Computed values

Q: What does r²SCAN ΔSCF on r²SCAN+rVV10 geometries give for a surface Hf atom (bonded to 6 O, and to N of the adsorbate; 1.4 Å below the adsorbate-free surface's top heavy atom; one of 2 alike) beside reacted W(NtBu)2(NMe2)2 (turned into C12H31N4OW (with OH from the slab, on Hf and O)) on hydroxylated monoclinic HfO₂ (1̄11) facet with 2.3 terminal OH and 2.3 μ-OH groups per nm² (θ = 0.57 nm⁻²) (remark: its lab check passed, but had no case like this; other products may be lower; less sure for a transition metal in a compound)?
A: The Hf 4f7/2 relative binding energy (substrate line set to zero) is 0.05 eV, the initial-state Hf 4f7/2 chemical shift referenced to the substrate signal is 0.11 eV and the final-state (screening) contribution to the Hf 4f7/2 binding energy shift from the substrate line is -0.06 eV.